Simulation summary

[HSE06 (relaxed in HSE06)] one added water molecule (whole or as two hydroxyls) in amorphous In-Zn oxide (In:Zn = 1:3), Fermi level at the conduction band minimum, against water vapour (remark: a learned potential made the glass; not checked against measurements, and a related check on crystals missed; without dispersion; the sites that gave a value needn't be typical): standard deviation over sites beside voids of the formation energy (charge 0, as a whole molecule) = 0.34 eV